Calculated properties

compound; system; method; remark; thermochemical threshold energy at 0 K [eV]
ion-pair production in the gas phase (e + SiFClBrI → SiFClBr⁺ + I⁻ + e); -; PBE0-D3(BJ)//ωB97X-D3(BJ); not checked against measurements; 8.27
the gas-phase dissociative ionization e⁻ + Ru(CO)4(NCMe) → Ru(CO)3(NCMe) + CO⁺ + 2 e⁻; NCMe: acetonitrile; r2SCAN-D4//ωB97X-D3(BJ); not checked against measurements; 15.13
electron-induced heterolysis W(CO)4(PF3) → W(CO)4⁺ + PF3⁻ in the gas phase; -; ωB97M-V//ωB97X-D3(BJ); "not checked against measurements; far from the other functionals"; 9.97
the gas-phase dissociative ionization e⁻ + AcOtBu → CH3C(O)OC(CH3)2 + CH3⁺ + 2 e⁻; parent molecule: tert-butyl acetate; r2SCAN-D4//ωB97X-D3(BJ); -; 13.45
gas-phase dissociative ionization e⁻ + MoCl2(NCMe)2 → MoCl(NCMe)2 + Cl⁺ + 2 e⁻; NCMe: acetonitrile; r2SCAN-D4//ωB97X-D3(BJ); not checked against measurements; 17.58
gas-phase dissociative electron attachment e⁻ + SiH(OEt) → Si(OEt) + H⁻; -; B2GP-PLYP-D3(BJ)//ωB97X-D3(BJ); not checked against measurements; 2.57
dissociative ionization of gaseous SiCl3(NCO) into SiCl2(NCO) + Cl⁺ + 2 e⁻ by electron impact; -; r2SCAN-D4//ωB97X-D3(BJ); not checked against measurements; 17.64
e + ClF2 → F + ClF+ + 2e (dissociative ionization, gas phase); -; CCSD(T)//ωB97X-D3(BJ); not checked against measurements; 13.18